Formula  Symmetry  Functional  Result
CsAgDyCl5  C2/c  r2SCAN+rVV10  hole mass (at 5° from the normal to the bc plane) 1.7 m_e; hole mass (along b) 2.6 m_e; hole mass (at 5° from c) 4.1 m_e
Mg5AgO6  C2/m  DFT-r2SCAN  mean spins with what they induce (Ag) 1 μB
IrCo2Ti3  P-3m1  DFT-r2SCAN  volume 14.0 Å³/atom
Zn4Cu4Y3  Immm  DFT-r2SCAN  interband ε2 (0.5 eV) 112; interband ε2 (0.75 eV) 61; interband ε2 (1 eV) 38; interband ε2 (1.25 eV) 31; interband ε2 (1.5 eV) 23; interband ε2 (2 eV) 13